formula; symmetry; system; functional; remark; result
HfSiO4; I41/amd; Cu on Hf's site, charge +1, spin 2, about C1 symmetry, nucleus: Cu with 5 O at 1.93 to 2.06 Å, part of the defect and with the most spin; HSE06; "transition-metal guests' couplings missed their lab check; a lower, rearranged state exists; much of the isotropic part may be the PAW potential's error; the orbital term is left out, and may be large"; ⁶³Cu isotropic hyperfine constant -139 MHz
wurtzite ZnO; P63mc; Cu on Zn's site next to Ga on Zn's site, charge +1, spin 1/2, about C1 symmetry, nucleus: Cu with 4 O at 1.91 to 2.20 Å, part of the defect and with the most spin; PBEsol on HSE06 geometries; "transition-metal guests' couplings missed their lab check; much of the isotropic part may be the PAW potential's error; the orbital term is left out, and may be large"; ⁶³Cu isotropic hyperfine constant -163 MHz
alpha-aluminium oxide; R-3c; Mg–Cu complex (Mg_Al–Cu_i), charge -1, spin 1/2, about C3 symmetry, nucleus: Cu with 2 Al at 2.12 to 2.35 Å and 6 O at 2.14 to 2.18 Å, part of the defect, 2.12 Å from the atom with the most spin; HSE06; "transition-metal guests' couplings missed their lab check; this charge is never the stable one"; "⁶³Cu isotropic hyperfine constant 2248 MHz; ⁶³Cu anisotropic hyperfine constant b (A∥ = a + 2b) 79.4 MHz"